Simulation summary

According to DFT-r2SCAN, CrMnSb2O6 (R3) has a magnetization M of 0.70 μ_B/atom.

As measured, Ag3Sn (Pmmn) at ambient pressure has a band gap of 0 eV (a metal, no gap). According to WC, Ag3Sn (P-6m2) (at 10 GPa) has a calculated band gap E<sub>g</sub> of 0.00 eV.

At the DFT-PBEsol level, Ca3SrS (Pm-3m) (remark: doubtful) shows a DOS near E<sub>F</sub> (about ±0.2 eV) of 0.664 states/eV per atom.

According to DFT-PBE, GaLiAsCl (I2<sub>1</sub>2<sub>1</sub>2<sub>1</sub>) (-1% biaxial strain parallel to (010)) has an E<sub>strained</sub> − E<sub>unstrained</sub> of 0.787 meV/atom and a half-trace of the in-plane stress tensor (compression negative) of -0.409 GPa.

According to DFT-PBEsol, SnGeSi<sub>2</sub>O<sub>8</sub> (Pmmm) (+1.5% uniaxial strain parallel to [010]) has a directionally averaged hole effective mass (harmonic mean) of 1.356 m₀, an E<sub>strained</sub> − E<sub>unstrained</sub> of 2.605 meV/atom and a stress along the uniaxial loading direction (positive for tension) of 6.222 GPa.

At the PBE+U level, CsCrSn3O8 (Cm) shows a V/N of 14.1 Å^3/atom.

At the SevenNet-l3i5 (machine-learned potential) level, Ti<sub>4</sub>CN (I-4m2) shows a V/N of 13.1 Å^3/atom.

At the PW91 level, antimony(III,V) oxide (I4<sub>1</sub>/amd) shows a DOS near E<sub>F</sub> (about ±0.2 eV) of 0.220 states/eV per atom and a total-energy difference E − E_C2/c of 143.1 meV/atom.